Cd3Se2S in Cc, interstitial S by r2SCAN+rVV10 with HSE06 band edges → emission width at 300 K (electron capture at charge +1) 0.30 eV
CdTe (cadmium telluride) in P6₄22, No. 181, silver substituting for cadmium, growth conditions giving the lowest defect formation energy by r2SCAN+rVV10 with HSE06 band edges → formation energy with Fermi level at valence band top (charge 0) 0.74 eV, formation energy with Fermi level at valence band top (charge -1) 0.76 eV